DFT results

Calculations on a Cl atom (bonded to W, and to Ti of the surface; one of 4 alike) of intact adsorbed WCl5 on bare (100) face of TiN (surface coverage 0.86 nm⁻²) with r2SCAN+rVV10 yield a bond length Cl-W of 2.43 Å, a bond length Cl-Ti (to the surface) of 2.42 Å and a height above the adsorbate-free surface's top heavy atom of 2.4 Å.